Compound  Space group  Theory  Result
Ca4As2Se  Fd-3m  r2SCAN+rVV10  rigidity modulus 12.0 GPa; Young's modulus E 32.6 GPa; ν 0.36; mass density 2.85 g/cm^3; B 38.4 GPa; universal anisotropy index A^U 0.58
NaScCr2O8·2H2O  No. 15  r²SCAN  Bader partial charge averaged over Na sites 0.92 e; Bader partial charge averaged over Sc sites 2.19 e; Bader partial charge averaged over Cr sites 2.21 e; Bader partial charge averaged over O sites -1.02 e; Bader partial charge averaged over H sites 0.66 e